Simulation summary

compound, space group, case, functional, remark, result
CuAu-ordered AlInAs2, -, "(001)-plane biaxial strain: +2.4%, cell clamped out of plane", GGA-PBE, -, mh* (harmonic average over directions) 0.086 m_0; total energy per atom referenced to zero strain 11.91 meV atom⁻¹; mean in-plane stress σ∥ (positive = tensile) 2.809 GPa
perovskite CsCdF3, -, biaxially strained by -1% in the (001) plane, SevenNet-0 (machine-learned potential), -, volume 18.8 A^3/atom
tin zinc oxide Sn5ZnO6, "P4mm, tetragonal", -, r²SCAN+D3(BJ), -, a 3.819 Å; lattice parameter c 14.11 Å; mass per unit volume 6.089 g/cm3; nearest-neighbor distance averaged over all atoms 2.161 Å
lithium silver oxide LiAgO, "F-43m, cubic", -, DFT-LDA, -, volume 11.9 A^3/atom
indium aluminum oxide In3AlO6, "R3, rhombohedral", uniaxial strain ∥ [0001]: -1.6%, GGA-PBE, -, a 5.404 Å; lattice parameter c 14.02 Å; mass per unit volume 6.567 g/cm3; nearest-neighbor distance averaged over all atoms 2.014 Å; shortest Al–X distance (X in the first shell) 1.936 Å; first-shell Al bond distance (max.) 2.001 Å
Sn4S7Se, "R3m, rhombohedral", uniaxial strain ∥ [0001]: +2%, revTPSS, doubtful, mh* (harmonic average over directions) 0.928 m_0
CdSiN2, P-6m2, -, PBE+D3(BJ), -, mass per unit volume 4.896 g/cm3; nearest-neighbor distance averaged over all atoms 1.947 Å; a 3.373 Å; lattice parameter c 5.803 Å; average of the 3 shortest interatomic distances from the Cd site 1.947 Å
MgTiS3, P1, +2.25% shear strain between [100] and [010], HSE, doubtful: the differences between the cells may be largely numerical noise or rounding, computed VBM–CBM gap 0.95 eV
sodium calcium lanthanum iodide NaCaLaI6, "P312, trigonal", -, GGA-PBE, -, mh* (harmonic average over directions) 0.881 m_0; Hill-averaged shear modulus GH 7.11 GPa; Young's modulus (Voigt–Reuss–Hill average) 18.63 GPa; elastic stiffness constant C11 24.39 GPa; elastic stiffness constant C12 12.08 GPa
L12 FeCu3, -, -, GGA-PBE, not the ground state, volume 12.2 A^3/atom
EuGa4 intermetallic, "I4/mmm, tetragonal", -, LDA (VWN), -, highest spin magnetic moment among all atomic sites 6.741 μB
ReO3, P6322, +1.5% biaxial strain in the (0001) plane, GGA-PBEsol, -, lowest optical-branch frequency at the BZ center (negative for an imaginary mode) 202.8 cm^-1